{"compound": "S3Zr", "space_group": "P2_1/m", "system": "+1% biaxial strain in the (001) plane", "method": "MACE-MPA-0+D3(BJ) (machine-learned potential)", "lowest ω_opt(Γ) (< 0 if imaginary) [cm-1]": 60.94}
{"compound": "MoNbS4", "space_group": "P-6m2", "system": "+0.5% uniaxial strain along [11-20]", "method": "GFN1-xTB (tight binding)", "density of states N(E) averaged over approximately EF ± 0.2 eV [states/eV per atom]": 0.746, "E_strained − E_unstrained [meV/atom]": 0.195, "σ_uniaxial (tensile > 0) [GPa]": 0.595}